First-principles data

[r2SCAN+rVV10] hexagonal Pa5Bi3Sb in P63/mcm: crystal density = 13.00 g/cm3, energy relative to competing phases = 33 meV/atom, energy of cohesion = 5.30 eV atom⁻¹, N(E_F) = 1.10 per eV per atom
[r2SCAN+rVV10] Sc2PBr2 in P-3m1: crystal density = 4.01 g/cm3, energy relative to competing phases = -70 meV/atom, energy of cohesion = 4.87 eV atom⁻¹, N(E_F) = 0.29 per eV per atom